{"formula": "Se2O5", "sg": "P21/c", "case": "(001) surface, ending in O over O and Se", "xc": "r2SCAN+rVV10", "outer atoms move out from slab middle (O) [Å]": 0.02}